First-principles data

When an Al substitutional on Sn in cassiterite (tin(IV) oxide) (neutral charge state, 1 unpaired electron, defect concentration 1 × 10²⁰ cm⁻³, T = 300 K, RTA) is calculated with HSE06 (partly with r2SCAN force constants) + T-matrix and Boltzmann transport (remark: the same calculation in r2SCAN missed its lab check; leaves out scattering by the defect's spin or reorientation), the phonon frequency (below which 50% of the heat is carried) is 2.6 THz and the phonon mean free path (below which 50% of the heat is carried) is 66 nm. We ran r2SCAN + T-matrix and Boltzmann transport on a Li substitutional on In in c-indium sesquioxide (In site of C2 symmetry, q = +1, 1 unpaired e⁻, no free-carrier scattering, n$_{d}$ = 1×10²⁰ cm⁻³, T = 300 K, RTA) (remark: this method missed its lab check on dopants that give free carriers; the defect's scattering is probably a little low; leaves out scattering by the defect's spin or reorientation; rough, as an atom is too loosely held to be harmonic) and found that its phonon frequency (below which 50% of the heat is carried) is 1.2 THz and its phonon mean free path (below which 50% of the heat is carried) is 170 nm. When an interstitial Mg atom in cubic boron nitride (neutral defects, 1 × 10²⁰ cm⁻³, 300 K, RTA) is calculated with HSE06 (partly with r2SCAN force constants) + T-matrix and Boltzmann transport (remark: the same calculation in r2SCAN missed its lab check; from a small supercell, whose images affect the defect strongly), the phonon frequency (below which 50% of the heat is carried) is 4.5 THz and the phonon mean free path (below which 50% of the heat is carried) is 720 nm. We ran PBEsol (partly with r2SCAN force constants) + T-matrix and Boltzmann transport on a B substitutional on In in rhombohedral IGZO (R3m) (ordered model, charge +3, 1 unpaired electron, B relaxed off the site, no free-carrier scattering, 1e20 defects/cm³, 300 K, relaxation-time approximation) (remark: the same calculation in r2SCAN missed its lab check on dopants that give free carriers; the defect's scattering is probably a little low; leaves out scattering by the defect's spin or reorientation; the real, disordered material conducts heat much less well) and found that its phonon frequency (below which 50% of the heat is carried) is 1.2 THz and its phonon mean free path (below which 50% of the heat is carried) is 240 nm. When a C substitutional on Zn in zinc telluride (neutral defects, 1 × 10²⁰ cm⁻³, 300 K, RTA) is calculated with r2SCAN + T-matrix and Boltzmann transport (remark: this method missed its lab check), the phonon frequency (below which 50% of the heat is carried) is 0.93 THz and the phonon mean free path (below which 50% of the heat is carried) is 210 nm. We ran r2SCAN + T-matrix and Boltzmann transport on an interstitial F atom in gallium mononitride (q = +1, defect density 1×10²⁰ cm⁻³, RTA at 300 K, without phonon-carrier scattering) (remark: this method missed its lab check on dopants that give free carriers; the defect's scattering is probably a little low; rough, as an atom is too loosely held to be harmonic; its structure depends on the supercell's size) and found that its phonon frequency (below which 50% of the heat is carried) is 2.9 THz and its phonon mean free path (below which 50% of the heat is carried) is 270 nm. We ran PBEsol (partly with r2SCAN force constants) + T-matrix and Boltzmann transport on an interstitial Co atom in aluminium nitride (q = -1, defect density 1×10²⁰ cm⁻³, RTA at 300 K, without phonon-carrier scattering) (remark: the same calculation in r2SCAN missed its lab check on dopants that give free carriers; the defect's scattering is probably a little low; from a small supercell, whose images affect the defect strongly) and found that its phonon frequency (below which 50% of the heat is carried) is 3.1 THz and its phonon mean free path (below which 50% of the heat is carried) is 330 nm. When a Co substitutional on Ge in zinc-blende GeSi (ordered model, q = 0, 1 unpaired electron(s), 1×10²⁰ cm⁻³ defects, T = 300 K, RTA) is calculated with PBEsol (partly with r2SCAN force constants) + T-matrix and Boltzmann transport (remark: the same calculation in r2SCAN missed its lab check; leaves out scattering by the defect's spin or reorientation; rough, as its electronic state depends on the k-points; the real, disordered material conducts heat much less well), the phonon frequency (below which 50% of the heat is carried) is 2.2 THz and the phonon mean free path (below which 50% of the heat is carried) is 120 nm. When substitutional Bi in cubic carbon (Fd$\bar{3}$m) (neutral charge state, 1 unpaired electron, defect concentration 1 × 10²⁰ cm⁻³, T = 300 K, RTA) is calculated with HSE06 (partly with r2SCAN force constants) + T-matrix and Boltzmann transport (remark: the same calculation in r2SCAN missed its lab check; leaves out scattering by the defect's spin or reorientation; from a small supercell, whose images affect the defect strongly), the phonon frequency (below which 50% of the heat is carried) is 13 THz and the phonon mean free path (below which 50% of the heat is carried) is 100 nm. When an interstitial Fe atom in zinc-blende boron monoarsenide (within the relaxation time approximation at 300 K, 1 × 10^20 defects per cm^3, each with charge +1 and 3 unpaired electrons, no scattering by free carriers) is calculated with HSE06 (partly with r2SCAN force constants) + T-matrix and Boltzmann transport (remark: the same calculation in r2SCAN missed its lab check on dopants that give free carriers; leaves out scattering by the defect's spin or reorientation; rough, as its electronic state depends on the k-points), the phonon frequency (below which 50% of the heat is carried) is 2.1 THz and the phonon mean free path (below which 50% of the heat is carried) is 700 nm. We ran r2SCAN + T-matrix and Boltzmann transport on a W substitutional on In in indium monoarsenide (within the relaxation time approximation at 300 K, 1 × 10^20 defects per cm^3, each with charge +1 and 2 unpaired electrons, no scattering by free carriers) (remark: this method missed its lab check on dopants that give free carriers; the defect's scattering is probably a little low; leaves out scattering by the defect's spin or reorientation; the host's gap nearly or wholly closes in this functional) and found that its phonon frequency (below which 50% of the heat is carried) is 0.99 THz and its phonon mean free path (below which 50% of the heat is carried) is 370 nm. When a Mg substitutional on C in 3C-carborundum (neutral, off-site Mg, vacancy–interstitial-like, defect concentration 1×10²⁰ cm⁻³, 300 K, RTA) is calculated with r2SCAN + T-matrix and Boltzmann transport (remark: this method missed its lab check; may not be converged in the phonon mesh), the phonon frequency (below which 50% of the heat is carried) is 1.9 THz and the phonon mean free path (below which 50% of the heat is carried) is 4100 nm.